* MgAl₂O₄ (amorphous), reaction Mg-O + H2O → Mg-OH + H-O of one molecule with one Mg-O bond, at one 2.08 Å bond picked as typical, with the attacked Mg bonded to 5 O, and the leaving O to 1 Al and 3 Mg at angles of 89°, 109° and 128° to the bond, with the molecule beside it, before it reacts: r2SCAN+rVV10 (remark: a learned potential made the glass; other bonds change too) net charge on the attacked Mg by Bader partitioning 1.68 e, partial charge (Bader) on the leaving O -1.64 e, q_Bader(O of the molecule) -1.44 e, Bader charge q(H) of the transferred atom 0.66 e
* MgSiO₃ (amorphous), reaction Mg-O + HF → Mg-F + H-O of one molecule with one Mg-O bond, at one 2.02 Å bond picked for a low product, with the attacked Mg bonded to 5 O, and the leaving O to 1 Si and 2 Mg at angles of 91° and 137° to the bond, before the molecule comes: r2SCAN+rVV10 (remark: a learned potential made the glass) net charge on the attacked Mg by Bader partitioning 1.72 e, partial charge (Bader) on the leaving O -1.63 e
* CaMgSi₂O₆ (amorphous), reaction Mg-O + H2O → Mg-OH + H-O of one molecule with one Mg-O bond, at one 1.91 Å bond picked as typical, with the attacked Mg bonded to 4 O, and the leaving O to 1 Si, 1 Mg and 1 Ca at angles of 98° and 142° to the bond, at the transition state: r2SCAN+rVV10 (remark: a learned potential made the glass; other bonds change too; the attacked bond doesn't fully break) net charge on the attacked Mg by Bader partitioning 1.68 e, partial charge (Bader) on the leaving O -1.51 e, q_Bader(O of the molecule) -1.38 e, Bader charge q(H) of the transferred atom 0.64 e